{"formula": "3C-SiC (space group F-43m) with 1.56% of the C atoms replaced by In (7.6×10²⁰ cm⁻³)", "case": "periodically doped with neutral impurities, r2SCAN cell parameters from before doping, excluding SOC", "xc": "r2SCAN meta-GGA", "remark": "not checked against measurements", "calculated mean energy of the lowest majority-spin impurity band in the gap (above the valence band edge) [eV]": 1.14, "calculated bottom of the lowest majority-spin impurity band in the gap (above the valence band edge) [eV]": 0.98, "calculated top of the lowest majority-spin impurity band in the gap (above the valence band edge) [eV]": 1.63, "occupancy of the lowest majority-spin impurity band in the band gap [%]": 100, "share on In of the lowest majority-spin impurity band in the gap [%]": 31, "share on In's neighbors of the lowest majority-spin impurity band in the gap [%]": 26}